## wurtzite GaN (P63mc), B on Ga's site next to Sc on Ga's site, charge +1, spin 1/2, about Cs symmetry, nucleus: Ga with 4 N at 1.94 to 1.95 Å, 3.49 Å from the atom with the most spin
PBEsol on HSE06 geometries results
remark: the isotropic part lacks core polarization
⁶⁹Ga isotropic hyperfine coupling: -14.2 MHz
Ga-69 dipolar hyperfine constant A_dip (A∥ = A_iso + 2A_dip): 0.59 MHz

## beta-Ga2O3 (C2/m), Mg on Ga's site next to Zn on Ga's site, charge 0, spin 1, on the Ga site with 4 O at a mean 1.84 Å and the Ga site with 6 O at a mean 2.00 Å, about C1 symmetry, nucleus: Ga with 4 O at 1.81 to 1.90 Å, 4.81 Å from the atom with the most spin
DD-PBE0 on HSE06 geometries results
remark: the ground state is unsure; the isotropic part lacks core polarization
⁶⁹Ga isotropic hyperfine coupling: -33.6 MHz
Ga-69 dipolar hyperfine constant A_dip (A∥ = A_iso + 2A_dip): -0.47 MHz